First-principles data

Compound  Symmetry  Case  Functional  Remark  Result
gas-phase dissociative ionization e⁻ + SeMeCl → SeMe + Cl⁺ + 2 e⁻  -  -  r²SCAN-D4//ωB97X-D3(BJ)  not checked against measurements  0 K thermochemical limit for the reaction 15.67 eV
polar orthorhombic (Pca21) HfO2 with Nd on 12.5% of the cation sites and compensating vacancies on 3.12% of the O sites  -  stress-free, one quasi-random Hf28Nd4O62 cell, uniform polarization reversal with oxygen crossing the cation planes, through Pbcm  r²SCAN+rVV10  the polar phase is strongly distorted; includes an atom's hop to another site; 4f levels left out  cell volume per cation at the saddle point 33.81 Å3; calculated band gap (at the transition state) 3.63 eV
amorphous InZnO_x (In/Zn = 1/1)  -  O atom (bonded to 3 In and 1 Zn; 3.19 Å from the defect) at an O vacancy holding two H (charge 0; as two H on metals; the missing O was bonded to 2 In and 1 Zn; nearest metals Zn at 1.9 Å, In at 2.0 Å, In at 2.1 Å, In at 3.1 Å and In at 3.4 Å)  r²SCAN  not checked against measurements; a learned potential made the glass; includes a lasting rearrangement of the glass; with the core hole its sign may differ  initial-state ΔBE(O 1s) vs. the O mean in the defect-free film -0.38 eV; initial-state chemical shift of the O 1s XPS binding energy from the same atom's defect-free value -0.02 eV
InGaZnO₄ in the amorphous phase  -  In atom (neighbours O at 2.06, 2.08, 2.19 and 2.27 Å; H at 1.85 Å; nearest metal In at 3.13 Å; 1.85 Å from the defect) at an O vacancy holding two H (charge +2; as one H on metal and a hydroxyl; the missing O was bonded to 2 In and 1 Zn; nearest metals In at 2.0 Å, In at 2.3 Å, Zn at 2.7 Å, Ga at 3.4 Å and Ga at 3.6 Å)  HSE06 on r²SCAN geometries  such values missed their lab check, which had only other elements; a learned potential made the glass; the structure isn't a minimum in HSE06  indium-115 quadrupolar coupling C_Q -173 MHz; η_Q 0.47
alpha-quartz GeO2  P3121  As on O's site  DD-RSH-CAM  this method missed its lab check on levels  ZPL position for hole capture by a center of charge -1 6.37 eV; d_FC (hole capture, initial charge state -1) 1.01 eV; mean phonon energy ħω for hole capture at q = -1 62 meV; S (Huang–Rhys, lower bound) for h⁺ capture at q = -1 16.2; crossing-point barrier for nonradiative multiphonon hole capture by the center in charge state -1 7.17 eV; emission maximum assuming radiative hole capture by a center of charge -1 5.37 eV
the reaction CH2OH* → CHOH* + H* on Si-terminated CoSi2(111)  -  -  r²SCAN+rVV10//rev-vdW-DF2  the same calculation in rev-vdW-DF2 missed its lab check  E_a from the adsorbed reactant 0.33 eV
TaF₅ + BCl₃ → TaClF₄ + BCl₂F (gas-phase ligand exchange)  -  -  ωB97M-V//ωB97X-D3(BJ)  not checked against measurements  heat of reaction ΔH at 298 K -29.3 kJ/mol; reaction Gibbs free energy (T = 100 °C, p = 1 bar) -35.5 kJ/mol; reaction Gibbs free energy (T = 200 °C, p = 1 bar) -37.0 kJ/mol; reaction Gibbs free energy (T = 300 °C, p = 1 bar) -38.5 kJ/mol; reaction Gibbs free energy (T = 400 °C, p = 1 bar) -39.9 kJ/mol
(1̄11)-oriented β-ZrF₄ surface  -  reaction Zr* + 4 F* + 3 HBr(g) → Zr vacancy + ZrFBr3(g) + 3 HF(g) at a top Zr atom (originally bonded to 6 F), 1.80 nm² surface cell  rev-vdW-DF2//r²SCAN+rVV10  r2SCAN+rVV10 missed its lab check on which materials etch  overall reaction energy per atom removed 2.68 eV
4H-SiC  -  Bi on the C site, 4H, hexagonal carbon site, +1 charge state, electron-phonon scattering neglected, isotropic average  HSE06 (partly with r²SCAN force constants) + T-matrix and Boltzmann transport  the same calculation in r2SCAN missed its lab check on dopants that give free carriers; the defect's scattering is probably a little low; from a small supercell, whose images affect the defect strongly  critical defect concentration for a 10% drop in κ_L at 300 K 1.3e+18 cm^-3; critical defect concentration for a 50% drop in κ_L at 300 K 2.5e+19 cm^-3
Ru(cyclo-C(CH₂CH₂)CHCHCHCHCH)* → Ru* + cyclo-C(CH₂CH₂)CHCHCHCHCH* on Ru(101̄5)  -  -  r²SCAN+rVV10//rev-vdW-DF2  the same calculation in rev-vdW-DF2 missed its lab check; the barrier may be too low, as DFT didn't follow the whole path  E_a from the adsorbed reactant 1.03 eV
OH-terminated amorphous SiO₂ (4.1 OH nm⁻²)  -  reaction [C2H3O2]* + WCl5 → Cl* + [C2H3O2]WCl4 at a full inhibitor layer of acetic acid (bound by AcOH + OH* → C2H3O2* + H2O; 3.4 per nm²), less one molecule per cell,, 1.45 nm² supercell  r²SCAN+rVV10  not checked against measurements; an unconfirmed saddle; one patch of a glass that a learned potential made; the slab has a lower form  apparent activation energy relative to the separated reactants 0.45 eV; activation energy E_a referenced to the adsorbed state 1.73 eV
gas-phase reaction SiF3(NHiPr) → SiF3(NH2) + propene  -  -  CCSD(T)//PBE0-D3(BJ)  not checked against measurements  one-step enthalpic barrier at 298 K 302.7 kJ/mol